{"formula": "beta-trisilicon tetranitride(0001) surface", "sg": "P6₃/m, #176", "case": "slab thickness = 5.9 Å", "xc": "SCAN", "EA [eV]": 3.9, "measured": "Si3N4 (amorphous): electron affinity 2.1 eV"}